Simulation summary

r2SCAN+D3(BJ) gives monoclinic InAl4AsSb3P (Cm, #8) (remark: doubtful: it includes the strain energy of another functional's geometry) an energy of mixing from InAl4AsSb4 and InAl4AsP4 in the Imm2 structure of 31.70 meV/atom.